How well do first-principles methods describe Ti2Co3Ge (P63/mmc)?

Lattice constant a
- calculated, DFT (PBEsol): 4.798 Å
- calculated, DFT (r2SCAN): 4.819 Å
- lab: 4.867 Å (MgZn2 type, x-ray diffraction)

Lattice constant c
- calculated, DFT (PBEsol): 7.406 Å
- calculated, DFT (r2SCAN): 7.432 Å
- lab: 7.59 Å (MgZn2 type, x-ray diffraction)